DFT results

- ordered Cd0.75Zn0.25Te in P-4m2, no. 115: SOGGA theoretical widest gap near the Fermi level 0.658 eV, theoretical gap between filled and empty levels 0.658 eV
- La4N2O in R-3m, no. 166, (11-20) face, t_film = 7.2 Å: HSE06 density of states within about 0.2 eV of the Fermi level 0.610 states/eV per atom